Simulation summary

With DFT-r2SCAN, we obtain for Ti2ScCa2BaO9 (P-3m1, #164) (remark: doubtful: the cell and its end members may not have kept one structure) an excess enthalpy over a mechanical mixture of P-3m1 Ba3ScTi2O9 and P-3m1 Ca3ScTi2O9 of 12.17 meV per atom.